{"compound": "ReSeTe", "system": "neutral Te on the Se site (site 2 of 2) in a sheet, 36-atom cell", "method": "HSE06", "remark": "doubtful", "conduction band minimum below the vacuum level [eV]": 3.68}
{"compound": "Cu3Au-type Ir3Ti", "system": "Cu-for-Ir substitution, 1 in 24", "method": "r2SCAN", "lattice parameter a [angstrom]": 3.846, "⟨d⟩ from the doped site to its 12 NNs [angstrom]": 2.716, "relative change in mean atomic volume [%]": -0.419}
{"compound": "Cu7Ni2(10-10) surface", "space_group": "P-31m, trigonal", "system": "11.2 Å film", "method": "LDA", "DOS near E_F (about ±0.2 eV) [states/eV per atom]": 0.660}
{"compound": "BeCdSe2", "space_group": "P-4m2, tetragonal", "system": "neutral Be vacancy defect, 32-atom cell, from the pure elements", "method": "TPSS", "remark": "doubtful: it includes the strain energy of another functional's geometry", "E_form [eV]": 3.10}
{"compound": "SrGaAlSe4", "space_group": "P4/nbm", "system": "(100) surface, 7.7 Å film", "method": "HSE06", "computed bandgap energy [eV]": 3.44}
{"compound": "Mn5MoV4", "space_group": "P4/mmm, tetragonal", "method": "PBEsol", "bulk elastic modulus [GPa]": 269}
{"compound": "ordered Hf0.25Ti1.75CN", "space_group": "R3m, rhombohedral", "method": "revTPSS", "DOS near E_F (about ±0.4 eV) [states/eV per atom]": 0.291}
{"compound": "Mg5P4Sr(11-20) surface", "space_group": "P-3m1, trigonal", "system": "8.4 Å film", "method": "r2SCAN+D3(BJ)-ATM", "surface energy per unit area [J m⁻²]": 1.06}
{"compound": "Mg3MnO4(100) surface", "space_group": "I4/mmm, tetragonal", "system": "8.5 Å film", "method": "PBEsol", "remark": "not the ground state", "DOS near E_F (about ±0.2 eV) [states/eV per atom]": 0.042, "spin polarisation near the Fermi level [%]": 93.72, "largest local magnetic moment (spin contribution) [μB]": 4.203}
{"compound": "B2MoSc(010) surface", "space_group": "Amm2, orthorhombic", "system": "6.5 Å film", "method": "PBEsol", "vacuum work function [eV]": 3.69}
{"compound": "MoTaW2", "space_group": "P4mm, tetragonal", "system": "neutral Mo vacancy defect, 32-atom cell", "method": "HSE06", "DOS near E_F (about ±0.4 eV) [states/eV per atom]": 0.455}
{"compound": "ordered Cs0.5Rb0.5NaSe0.5S0.5", "space_group": "Imm2, orthorhombic", "method": "r2SCAN", "atomic volume [Å^3/atom]": 30.8}